Simulation summary

oxidative attack of H2O2 on the Si–Si bond of SiH(SiH3)F–SiH3 (a cluster representing silicon) in water, 3 further explicit waters, etchant at 1 mol/L, multistep oxidation
functional: ωB97M-V/SMD//B3LYP-D4
remark: this method missed its lab check
Gibbs free energy barrier at 25 °C (largest rise from the reactants or any preceding minimum): 73.7 kJ/mol
log10 of the pseudo-first-order Eyring rate constant per bond in s⁻¹ at 25 °C and 1 mol/L etchant: -0.1
log_10 of the per-bond second-order Eyring rate constant (M⁻¹ s⁻¹) at 25 °C in the dilute limit: -0.1

dried amorphous SiO2, with strained, exposed Si and 1.4 free OH per nm², C atom (bonded to 2 H, C and Ru) of intact adsorbed (2,4-dimethylpentadienyl)(ethylcyclopentadienyl)ruthenium, coverage 0.69 per nm²
functional: r2SCAN ΔSCF on r2SCAN+rVV10 geometries
remark: not checked against measurements; one small patch, and a learned potential made the glass; the surface is metastable, as it has a lower form
core-level C 1s binding-energy shift (relative to C bonded to 2 H, C and Ru in gaseous Ru(EtCp)(dmpd)): 1.37 eV
initial-state part of the C 1s shift (relative to C bonded to 2 H, C and Ru in gaseous Ru(EtCp)(dmpd)): 2.09 eV
final-state (screening) part of the C 1s shift (relative to C bonded to 2 H, C and Ru in gaseous Ru(EtCp)(dmpd)): -0.72 eV

gaseous Nb(NMe2), name: (dimethylamido)niobium
functional: r2SCAN-D4//ωB97X-D3(BJ)
remark: not checked against measurements
IP_vert: 6.35 eV
IE_ad: 6.11 eV
vertical first electron affinity: 0.31 eV
EA (adiabatic): 0.34 eV
anion VDE: 0.34 eV

AlMe3 adsorbed on hydroxylated rutile SnO2(110), with 4.7 terminal OH and 4.7 bridging OH per nm², coverage 0.78 per nm², intact
functional: r2SCAN+rVV10
remark: not checked against measurements; depends on the slab's thickness; at best metastable, as a reacted form is lower in r2SCAN+rVV10
ΔE_ads relative to ½ Al2(CH3)6(g): -0.76 eV